Calculated properties

- Ir₂ZnB₂ (1 0 3) in I4/mmm, No. 139: the study of adsorption in HSE06 (starting from r²SCAN's structures) adsorption energy of H by HSE06 -0.51 eV, adsorption energy of S by HSE06 -1.495 eV, adsorption energy of H less that of S by HSE06 0.98 eV
- CuInSnS₄ (1 1 0) in P4₃22, No. 95, slab: large: the study of adsorption in HSE06 (starting from r²SCAN+rVV10's structures) adsorption energy of H by HSE06 0.28 eV
- ordered Mg₀.₅Zn₀.₅O (112̄0) in P3m1, No. 156: the study of adsorption in HSE06 (starting from r²SCAN's structures) (remark: at this coverage) adsorption energy of H by HSE06 0.73 eV
- HfCuGeAs (0 0 1) in P4/nmm, No. 129: the study of adsorption in HSE06 (starting from r²SCAN's structures) (remark: on one of two sides that nearly tie) adsorption energy of H by HSE06 -0.55 eV
- Rb₂S₂ (101̄0) in P6̄2m, No. 189: the study of adsorption in HSE06 (starting from r²SCAN+rVV10's structures) adsorption energy of H by HSE06 0.53 eV
- Pd₃Ge₂ (1 3 0) in Cmcm, No. 63: the study of adsorption in HSE06 (starting from r²SCAN's structures) adsorption energy of H by HSE06 -0.18 eV, adsorption energy of S by HSE06 -0.298 eV, adsorption energy of H less that of S by HSE06 0.12 eV
- Zr₂PtAl₃ (101̄0) in P6₃/mmc, No. 194: the study of adsorption in HSE06 (starting from r²SCAN's structures) adsorption energy of H by HSE06 -1.00 eV, adsorption energy of S by HSE06 -3.16 eV, adsorption energy of H less that of S by HSE06 2.16 eV
- TaNi₅Zn₂ (0 0 1) in I4/mmm, No. 139: the study of adsorption in HSE06 (starting from r²SCAN's structures) adsorption energy of H by HSE06 -0.60 eV, adsorption energy of CO by HSE06 -1.638 eV, adsorption energy of H less that of CO by HSE06 1.04 eV
- Zr₄O (112̄6) in R3̄, No. 148: the study of adsorption in HSE06 (starting from r²SCAN's structures) adsorption energy of H by HSE06 -1.43 eV
- Cu₂CdSiSe₂S₂ (1 0 0) in C2, No. 5: the study of adsorption in HSE06 (starting from r²SCAN's structures) adsorption energy of H by HSE06 1.45 eV
- K2NpO4 in I4/mmm, (001) surface: the study of adsorption in HSE06 (starting from r²SCAN's structures) adsorption energy of H by HSE06 -0.16 eV
- Ta₃Si₂ (2 1 1) in P4/mbm, No. 127: the study of adsorption in HSE06 (starting from r²SCAN's structures) adsorption energy of H by HSE06 -1.09 eV, adsorption energy of S by HSE06 -3.14 eV, adsorption energy of H less that of S by HSE06 2.05 eV
- MgSnP₂ (1 1 0) in I4̄2d, No. 122: the study of adsorption in HSE06 (starting from r²SCAN+rVV10's structures) adsorption energy of H by HSE06 -0.41 eV
- LaPd2Si2 in I4/mmm, (112) surface: the study of adsorption in HSE06 (starting from r²SCAN's structures) adsorption energy of H by HSE06 -0.553 eV
- Pd₂Cu₅ (2 0 1) in C2/c, No. 15: the study of adsorption in HSE06 (starting from r²SCAN's structures) adsorption energy of H by HSE06 -0.29 eV, adsorption energy of CO by HSE06 -1.202 eV, adsorption energy of H less that of CO by HSE06 0.91 eV
- CaHfSb₂ (101̄4) in R3̄m, No. 166: the study of adsorption in HSE06 (starting from r²SCAN's structures) adsorption energy of H by HSE06 0.53 eV, adsorption energy of S by HSE06 -0.70 eV, adsorption energy of H less that of S by HSE06 1.23 eV